| compound | case | theory | remark | quadrupole coupling C_Q of ²H [MHz] | field-gradient asymmetry η |
|---|---|---|---|---|---|
| amorphous InGaZnO4 | H atom (of a hydroxyl; nearest O at 0.981 and 1.98 Å; its O has Ga at 1.95 Å (which has 4 O), Ga at 2.07 Å (5 O), In at 2.53 Å (6 O)) at interstitial H (charge -1; as a hydroxyl; nearest metals Ga at 2.5 Å, Ga at 2.5 Å, Zn at 2.6 Å, Zn at 3.0 Å and In at 3.3 Å) | LAK on r²SCAN geometries | such values missed their lab check, which had only other elements; a learned potential made the glass; it may ionize in a larger cell; metals trap two of the electrons, and in HSE06 such forms are almost never as stable as charge +1; includes a lasting rearrangement of the glass | 0.250 | 0.10 |